First-principles data

Compound, Symmetry, System, Theory, Remark, Result
PuS2I2, C2/m, -, DFT-HSE06, -, computed monolayer bandgap Eg 1.35 eV
Hf2N2Se, P6_3/mmc, fluorine on the selenium site, DFT-HSE06, -, ε(+/0) − Ev 1.46 eV; Ec − ε(+/0) 0.01 eV
(101) Co4Mn3Si surface, I4/mmm, "terminated by a half layer of Mn, with Co, Mn, Co and Si beneath", DFT-r2SCAN, -, Δz of surface Mn (positive away from the slab center) 0.06 Å
Cd7HgTe8, F-43m, lanthanum on the mercury site, DFT-HSE06, -, ε(+/0) − Ev 1.28 eV; Ec − ε(+/0) 0.00 eV
zinc-blende CdTe, F-43m, As on Te's site next to In on Cd's site, DFT-HSE06, -, "association energy ((As_{Te}–In_{Cd})[0] formed from As_{Te}[-] + In_{Cd}[+], > 0 is attractive) 0.62 eV"
(10-1) DyP5 surface, P2_1/m, "P-terminated, with DyP2 beneath, from the bulk band edges", DFT-HSE06, 4f levels left out, EA 4.6 eV
BiSbS3, Pnma, "(001) surface, ending in S over Sb, from the bulk band edges", DFT-HSE06, -, E_vac − E_VBM 6.0 eV
(10-10) CuDySi surface, P6_3/mmc, "terminated by a half layer of Dy, with CuSi beneath", DFT-r2SCAN, -, surface energy σ 2.0 J/m²